Calculated properties

Within r²SCAN+U and HSE06, Bi₃FeMo₂O₁₂ (bismuth iron molybdate) [C2/c] is found to have a ν of the strongest IR band of 720 cm^-1, an intensity of the strongest infrared line of 3346 km/mol, a sum of IR intensities of 20812 km/mol and a maximum polar-mode LO frequency ω_LO of 909 cm^-1.

AuSiAs [C2] was studied in r2SCAN meta-GGA, where its ν of the strongest IR band equals 367 cm^-1, its intensity of the strongest infrared line equals 114 km/mol, its sum of IR intensities equals 330 km/mol and its maximum polar-mode LO frequency ω_LO equals 434 cm^-1.

Within r²SCAN and HSE06, LiBa₂Fe₂N₃ [C2/c] is found to have a ν of the strongest IR band of 572 cm^-1, an intensity of the strongest infrared line of 1575 km/mol, a sum of IR intensities of 4956 km/mol and a maximum polar-mode LO frequency ω_LO of 647 cm^-1.

Within r²SCAN+U and HSE06, Ca₂NbVO₆ [P1̄] is found to have a ν of the strongest IR band of 553 cm^-1, an intensity of the strongest infrared line of 1957 km/mol, a sum of IR intensities of 14092 km/mol and a maximum polar-mode LO frequency ω_LO of 799 cm^-1.

Fe3O2(PO4)2 [P21/c] was studied in r²SCAN+U and HSE06, where its ν of the strongest IR band equals 1140 cm^-1, its intensity of the strongest infrared line equals 2798 km/mol, its sum of IR intensities equals 19178 km/mol and its maximum polar-mode LO frequency ω_LO equals 1247 cm^-1.

La4Ni3O8 [I4/mmm] was studied in PBEsol+U, where its ν of the strongest IR band equals 273 cm^-1, its intensity of the strongest infrared line equals 4296 km/mol, its sum of IR intensities equals 12238 km/mol and its maximum polar-mode LO frequency ω_LO equals 578 cm^-1.

Within r2SCAN meta-GGA, PbAs₂O₄ (lead metaarsenite) [P2₁/c] is found to have a ν of the strongest IR band of 601 cm^-1, an intensity of the strongest infrared line of 1481 km/mol, a sum of IR intensities of 5113 km/mol and a maximum polar-mode LO frequency ω_LO of 782 cm^-1.

benitoite-type BaTiGe₃O₉ was studied in r2SCAN meta-GGA, where its ν of the strongest IR band equals 724 cm^-1, its intensity of the strongest infrared line equals 3242 km/mol, its sum of IR intensities equals 12987 km/mol and its maximum polar-mode LO frequency ω_LO equals 910 cm^-1.

Within r²SCAN+rVV10 and r²SCAN, Ba₃Sr₂CaTe₆ [C2/m] is found to have a ν of the strongest IR band of 119 cm^-1, an intensity of the strongest infrared line of 409 km/mol, a sum of IR intensities of 2030 km/mol and a maximum polar-mode LO frequency ω_LO of 178 cm^-1.

RbNi(CN)₂Cl [I4/mmm] was studied in r²SCAN and HSE06, where its ν of the strongest IR band equals 2202 cm^-1, its intensity of the strongest infrared line equals 414 km/mol, its sum of IR intensities equals 837 km/mol and its maximum polar-mode LO frequency ω_LO equals 2208 cm^-1.

Ba2SiO4 [P21/m] was studied in r2SCAN meta-GGA, where its ν of the strongest IR band equals 889 cm^-1, its intensity of the strongest infrared line equals 658 km/mol, its sum of IR intensities equals 3843 km/mol and its maximum polar-mode LO frequency ω_LO equals 955 cm^-1.

Within r2SCAN meta-GGA, Sr₂ZrO₄ [Pbam] is found to have a ν of the strongest IR band of 219 cm^-1, an intensity of the strongest infrared line of 1616 km/mol, a sum of IR intensities of 5895 km/mol and a maximum polar-mode LO frequency ω_LO of 629 cm^-1.

Ba2B10O17 [P-1] was studied in r2SCAN meta-GGA, where its ν of the strongest IR band equals 1375 cm^-1, its intensity of the strongest infrared line equals 2916 km/mol, its sum of IR intensities equals 27597 km/mol and its maximum polar-mode LO frequency ω_LO equals 1493 cm^-1.

MnSO3·3H2O [P21/c] was studied in r²SCAN+U+rVV10 and HSE06, where its ν of the strongest IR band equals 3273 cm^-1, its intensity of the strongest infrared line equals 1947 km/mol, its sum of IR intensities equals 13764 km/mol and its maximum polar-mode LO frequency ω_LO equals 3518 cm^-1.

Within r2SCAN meta-GGA, Zn₃(AsO₄)₂ (trizinc diarsenate) [P2₁/c] is found to have a ν of the strongest IR band of 830 cm^-1, an intensity of the strongest infrared line of 1347 km/mol, a sum of IR intensities of 6649 km/mol and a maximum polar-mode LO frequency ω_LO of 914 cm^-1.

Within r²SCAN+U and HSE06, Mn₃CrO₆ [R3̄] is found to have a ν of the strongest IR band of 448 cm^-1, an intensity of the strongest infrared line of 1568 km/mol, a sum of IR intensities of 8131 km/mol and a maximum polar-mode LO frequency ω_LO of 712 cm^-1.

Within r²SCAN+U and HSE06, CaMnO3 [Pnma] is found to have a ν of the strongest IR band of 282 cm^-1, an intensity of the strongest infrared line of 1431 km/mol, a sum of IR intensities of 9405 km/mol and a maximum polar-mode LO frequency ω_LO of 785 cm^-1.

CsGaCl₄ (caesium tetrachlorogallate) [Pnma] was studied in r²SCAN+rVV10 and r²SCAN, where its ν of the strongest IR band equals 363 cm^-1, its intensity of the strongest infrared line equals 160 km/mol, its sum of IR intensities equals 637 km/mol and its maximum polar-mode LO frequency ω_LO equals 405 cm^-1.

Within r²SCAN+rVV10 and HSE06, C₈H₁₀Br₂MnN₄O₂ [C2/c] is found to have a ν of the strongest IR band of 3640 cm^-1, an intensity of the strongest infrared line of 1543 km/mol, a sum of IR intensities of 6797 km/mol and a maximum polar-mode LO frequency ω_LO of 3659 cm^-1.

Rb3BP2 [C2/c] was studied in r²SCAN+rVV10 and r²SCAN, where its ν of the strongest IR band equals 1131 cm^-1, its intensity of the strongest infrared line equals 1864 km/mol, its sum of IR intensities equals 2443 km/mol and its maximum polar-mode LO frequency ω_LO equals 1172 cm^-1.

Within r2SCAN meta-GGA, ThZr2F12 [C2/m] is found to have a ν of the strongest IR band of 441 cm^-1, an intensity of the strongest infrared line of 887 km/mol, a sum of IR intensities of 7141 km/mol and a maximum polar-mode LO frequency ω_LO of 629 cm^-1.

AgHfSi2O7 [C2] was studied in r²SCAN and HSE06, where its ν of the strongest IR band equals 869 cm^-1, its intensity of the strongest infrared line equals 2255 km/mol, its sum of IR intensities equals 11210 km/mol and its maximum polar-mode LO frequency ω_LO equals 1126 cm^-1.

Within r²SCAN+rVV10 and r²SCAN, Mg₂P₂Se₆ [R3̄] is found to have a ν of the strongest IR band of 215 cm^-1, an intensity of the strongest infrared line of 1326 km/mol, a sum of IR intensities of 2370 km/mol and a maximum polar-mode LO frequency ω_LO of 457 cm^-1.

Within r2SCAN meta-GGA, Sc₂TiO₅ [Cmc2₁] is found to have a ν of the strongest IR band of 414 cm^-1, an intensity of the strongest infrared line of 2760 km/mol, a sum of IR intensities of 10519 km/mol and a maximum polar-mode LO frequency ω_LO of 857 cm^-1.